{"formula": "reaction Fe(CO)4(g) + e⁻ → Fe(CO)3⁺(g) + CO(g) + 2e⁻", "xc": "PBE0-D3(BJ)//ωB97X-D3(BJ)", "remark": "not checked against measurements; a ground state's spin is unsure", "thermochemical threshold energy at 0 K [eV]": 8.49}
{"formula": "gas-phase electron–GeH2(PH3) collision process yielding the GeH(PH3)⁺ fragment ion, a neutral H atom and 2 free electrons", "xc": "CCSD(T)//ωB97X-D3(BJ)", "remark": "not checked against measurements", "thermochemical threshold energy at 0 K [eV]": 9.70}
{"formula": "gas-phase ion-pair formation e⁻ + SiF3(hfac) → SiF2(hfac)⁺ + F⁻ + e⁻", "case": "hfac: hexafluoroacetylacetonato", "xc": "PBE0-D3(BJ)//ωB97X-D3(BJ)", "remark": "not checked against measurements", "thermochemical threshold energy at 0 K [eV]": 9.03}
{"formula": "gas-phase dissociative ionization e⁻ + Sc(MeCp)2 → Sc(MeCp) + MeCp⁺ + 2 e⁻", "xc": "ωB97M-V//ωB97X-D3(BJ)", "remark": "not checked against measurements; a ground state's spin is unsure", "thermochemical threshold energy at 0 K [eV]": 12.49}
{"formula": "BiCl2⁻ + Cl dissociation channel of electron attachment to an isolated BiCl3 molecule", "xc": "PBE0-D3(BJ)//ωB97X-D3(BJ)", "remark": "not checked against measurements", "thermochemical threshold energy at 0 K [eV]": 0.73}
{"formula": "the gas-phase dissociative ionization e⁻ + Si2H5Cl → SiH3SiHCl + H⁺ + 2 e⁻", "case": "parent molecule: chlorodisilane", "xc": "ωB97M-V//ωB97X-D3(BJ)", "remark": "not checked against measurements", "thermochemical threshold energy at 0 K [eV]": 17.22}
{"formula": "the gas-phase dissociative ionization e⁻ + ZnMe(OAc) → Zn(OAc)⁺ + CH3 + 2 e⁻", "xc": "r2SCAN-D4//ωB97X-D3(BJ)", "remark": "not checked against measurements", "thermochemical threshold energy at 0 K [eV]": 11.01}
{"formula": "gas-phase dissociative electron attachment e⁻ + GaMe2(iPr) → GaMe2⁻ + iPr", "xc": "B2GP-PLYP-D3(BJ)//ωB97X-D3(BJ)", "remark": "not checked against measurements", "thermochemical threshold energy at 0 K [eV]": 1.87}
{"formula": "gas-phase dissociative ionization e⁻ + WO2(OEt)2 → WO2(OEt) + OEt⁺ (rearranged) + 2 e⁻", "xc": "ωB97M-V//ωB97X-D3(BJ)", "remark": "not checked against measurements", "thermochemical threshold energy at 0 K [eV]": 10.80}
{"formula": "gas-phase ion-pair formation e⁻ + GeHMeCl → GeMeCl⁺ + H⁻ + e⁻", "xc": "CCSD(T)//ωB97X-D3(BJ)", "remark": "not checked against measurements", "thermochemical threshold energy at 0 K [eV]": 9.98}
{"formula": "the gas-phase dissociative ionization e⁻ + PbMe2 → PbMe + CH3⁺ + 2 e⁻", "xc": "B2GP-PLYP-D3(BJ)//ωB97X-D3(BJ)", "remark": "not checked against measurements", "thermochemical threshold energy at 0 K [eV]": 11.61}
{"formula": "O⁺ fragment ion production via e⁻ + RhOBr → RhBr + O⁺ + 2e⁻ in the gas phase", "xc": "r2SCAN-D4//ωB97X-D3(BJ)", "remark": "not checked against measurements", "thermochemical threshold energy at 0 K [eV]": 17.97}
{"formula": "the gas-phase dissociative ionization e⁻ + BCl(OtBu) → BCl + OtBu⁺ (rearranged) + 2 e⁻", "xc": "r2SCAN-D4//ωB97X-D3(BJ)", "remark": "not checked against measurements", "thermochemical threshold energy at 0 K [eV]": 10.37}
{"formula": "the gas-phase dissociative ionization e⁻ + AlH2(SH) → AlH(SH)⁺ + H + 2 e⁻", "xc": "r2SCAN-D4//ωB97X-D3(BJ)", "remark": "not checked against measurements", "thermochemical threshold energy at 0 K [eV]": 10.67}
{"formula": "gas-phase dissociative electron attachment e⁻ + ZnH(SiMe3) → Zn(SiMe3)⁻ + H", "xc": "PBE0-D3(BJ)//ωB97X-D3(BJ)", "remark": "not checked against measurements", "thermochemical threshold energy at 0 K [eV]": 2.26}
{"formula": "gas-phase dissociative electron attachment e⁻ + SnCl(NMe2) → Sn(NMe2) + Cl⁻", "xc": "B2GP-PLYP-D3(BJ)//ωB97X-D3(BJ)", "remark": "not checked against measurements", "thermochemical threshold energy at 0 K [eV]": 0.60}
{"formula": "TaF⁻ + F dissociation channel of electron attachment to an isolated TaF2 molecule", "xc": "ωB97M-V//ωB97X-D3(BJ)", "remark": "not checked against measurements; a ground state's spin is unsure", "thermochemical threshold energy at 0 K [eV]": 5.83}
{"formula": "gas-phase ion-pair formation e⁻ + i-Si4H10 → Si(SiH3)3⁺ + H⁻ + e⁻", "xc": "ωB97M-V//ωB97X-D3(BJ)", "remark": "not checked against measurements", "thermochemical threshold energy at 0 K [eV]": 9.96}
{"formula": "the gas-phase ion-pair formation e⁻ + MoHF5 → MoF5⁺ + H⁻ + e⁻", "xc": "CCSD(T)//ωB97X-D3(BJ)", "remark": "not checked against measurements; some of this molecule's thresholds have a large triples correction", "thermochemical threshold energy at 0 K [eV]": 10.55}
{"formula": "dissociation of an isolated SnO2 molecule into SnO and O⁻ upon capture of a free electron", "xc": "B2GP-PLYP-D3(BJ)//ωB97X-D3(BJ)", "remark": "not checked against measurements", "thermochemical threshold energy at 0 K [eV]": 0.96}
{"formula": "Cl⁻ formation from gaseous AlHFCl by electron-induced ion-pair dissociation, leaving AlHF⁺", "xc": "CCSD(T)//ωB97X-D3(BJ)", "remark": "not checked against measurements", "thermochemical threshold energy at 0 K [eV]": 9.29}
{"formula": "the gas-phase dissociative electron attachment e⁻ + Se(CF3)Cl → SeCl + CF3⁻", "xc": "B2GP-PLYP-D3(BJ)//ωB97X-D3(BJ)", "remark": "not checked against measurements", "thermochemical threshold energy at 0 K [eV]": 0.76}
{"formula": "S⁺ fragment ion production via e⁻ + WOS → WO + S⁺ + 2e⁻ in the gas phase", "xc": "ωB97M-V//ωB97X-D3(BJ)", "remark": "not checked against measurements; a ground state's spin is unsure; spin-contaminated", "thermochemical threshold energy at 0 K [eV]": 15.01}
{"formula": "Cl⁺ fragment ion production via e⁻ + ZrHCl3 → ZrHCl2 + Cl⁺ + 2e⁻ in the gas phase", "xc": "B2GP-PLYP-D3(BJ)//ωB97X-D3(BJ)", "remark": "not checked against measurements", "thermochemical threshold energy at 0 K [eV]": 18.01}
{"formula": "gas-phase electron–MnBr(CO)5 collision process yielding the Mn(CO)5⁺ fragment ion, a neutral Br atom and 2 free electrons", "xc": "B2GP-PLYP-D3(BJ)//ωB97X-D3(BJ)", "remark": "not checked against measurements", "thermochemical threshold energy at 0 K [eV]": 10.60}
{"formula": "gas-phase dissociative ionization e⁻ + CoMe → Co⁺ + CH3 + 2 e⁻", "xc": "PBE0-D3(BJ)//ωB97X-D3(BJ)", "remark": "not checked against measurements; the double hybrid and the other functionals disagree", "thermochemical threshold energy at 0 K [eV]": 9.97}
{"formula": "Co(CO)⁻ + Cl dissociation channel of electron attachment to an isolated CoCl(CO) molecule", "xc": "B2GP-PLYP-D3(BJ)//ωB97X-D3(BJ)", "remark": "not checked against measurements", "thermochemical threshold energy at 0 K [eV]": 4.10}
{"formula": "gas-phase dissociative electron attachment e⁻ + BH(NMe2)2 → B(NMe2)2⁻ + H", "xc": "r2SCAN-D4//ωB97X-D3(BJ)", "remark": "not checked against measurements", "thermochemical threshold energy at 0 K [eV]": 4.50}
{"formula": "gas-phase dissociative ionization e⁻ + InMe2(NC4H8) → InMe2⁺ + NC4H8 + 2 e⁻", "case": "ligand: pyrrolidino", "xc": "PBE0-D3(BJ)//ωB97X-D3(BJ)", "remark": "not checked against measurements", "thermochemical threshold energy at 0 K [eV]": 8.29}
{"formula": "gas-phase ion-pair formation e⁻ + MoCl3(PMe3) → MoCl3⁻ + PMe3⁺ + e⁻", "xc": "ωB97M-V//ωB97X-D3(BJ)", "remark": "not checked against measurements; a ground state's spin is unsure", "thermochemical threshold energy at 0 K [eV]": 6.72}
{"formula": "O⁻ formation from gaseous TaOBr2 by electron-induced ion-pair dissociation, leaving TaBr2⁺", "xc": "B2GP-PLYP-D3(BJ)//ωB97X-D3(BJ)", "remark": "not checked against measurements", "thermochemical threshold energy at 0 K [eV]": 14.42}
{"formula": "gas-phase dissociative ionization e⁻ + EtCHO → C2H5⁺ + HCO + 2 e⁻", "case": "parent molecule: propanal", "xc": "PBE0-D3(BJ)//ωB97X-D3(BJ)", "thermochemical threshold energy at 0 K [eV]": 11.64}